{"formula": "Ni2Si3W", "sg": "R3m, #160", "xc": "hybrid DFT (HSE06)", "computed E_gap [eV]": 0.00}
{"formula": "UPt2Sn", "sg": "P63/mmc", "case": "+0.8% biaxial strain in the (0001) plane", "xc": "DFT (r2SCAN)", "N(E) within ~0.2 eV of EF [states/eV per atom]": 1.149, "electron spin polarization in an energy window around EF [%]": 36.19, "maximum site-projected spin moment [μB]": 1.905}